According to r2SCAN, interstitial I in IrSi (Pnma) (another low site, I takes a site of Si and pushes that atom out, I next to 6 Ir and 2 Si, host Si displaced off the lattice sites, 0.12 Å from the nearest ideal Si site) has an I LVM energy (lowest of 3 modes, fixed host) of 19 meV, an I LVM energy (middle of 3 modes, fixed host) of 23 meV and a highest I vibrational frequency ħω in the rigid-lattice approximation of 24 meV.